ZrTiTa2Si8 (space group Amm2), neutral Ta vacancy, 36-atom cell by DFT (r2SCAN) => average DOS within approximately ±0.4 eV of the Fermi level 0.295 states/eV per atom